{"formula": "Ga2O3 with an amorphous structure", "case": "O atom (bonded to 3 Ga; 3.10 Å from the defect) at an O vacancy (charge 0; the missing O was bonded to 3 Ga; nearest metals Ga at 1.5 Å, Ga at 1.6 Å, Ga at 2.2 Å, Ga at 3.4 Å and Ga at 3.5 Å)", "xc": "r2SCAN meta-GGA", "remark": "such values missed their lab check; a learned potential made the glass", "C_Q (e²qQ/h) of ¹⁷O [MHz]": 5.63, "η_Q": 0.48}
{"formula": "amorphous InGaZnO4 quenched at 3 K/ps", "case": "O atom (bonded to 2 In and 2 Zn; 3.26 Å from the defect) at an O vacancy (charge +2; the missing O was bonded to 2 Ga and 2 Zn; nearest metals Ga at 2.1 Å, Zn at 2.2 Å, Zn at 2.3 Å, Ga at 2.3 Å and In at 3.4 Å)", "xc": "LAK on r2SCAN geometries", "remark": "such values missed their lab check; a learned potential made the glass; the sign means little, as η is near 1", "C_Q (e²qQ/h) of ¹⁷O [MHz]": 2.03}
{"formula": "amorphous In-Ga-Zn oxide (In:Ga:Zn = 1:1:2)", "case": "O atom (bonded to 1 In, 1 Ga and 2 Zn; 3.81 Å from the defect) at an O vacancy holding one H (charge +1; as H on metal; the missing O was bonded to 1 In and 3 Zn; nearest metals Zn at 1.8 Å, In at 2.1 Å, Zn at 2.3 Å, Zn at 2.5 Å and Zn at 3.6 Å)", "xc": "HSE06 on r2SCAN geometries", "remark": "such values missed their lab check; a learned potential made the glass; the sign means little, as η is near 1", "C_Q (e²qQ/h) of ¹⁷O [MHz]": 2.15}
{"formula": "amorphous In-Ga-Zn oxide (In:Ga:Zn = 5:1:3)", "case": "O atom (bonded to 1 In, 1 Ga and 2 Zn; 3.93 Å from the defect) at interstitial H (charge +1; as a hydroxyl; nearest metals Zn at 2.3 Å, Zn at 2.6 Å, In at 2.6 Å, In at 2.6 Å and Ga at 2.8 Å)", "xc": "LAK on r2SCAN geometries", "remark": "such values missed their lab check; a learned potential made the glass", "C_Q (e²qQ/h) of ¹⁷O [MHz]": -2.45}